formula	space group	system	method	remark	r_min(Bi–O), charge state q = +2 [Å]	displacement of Bi from the lattice site in charge state +2 [Å]	r_min(Bi–O), charge state q = +1 [Å]	displacement of Bi from the lattice site in charge state +1 [Å]	r_min(Bi–O), charge state q = -1 [Å]	displacement of Bi from the lattice site in charge state -1 [Å]
α-TeO2	P41212	Bi on Te's site	hybrid DFT (HSE06)	this charge state isn't settled	2.29	0.91	2.12	0.47	2.11	0.23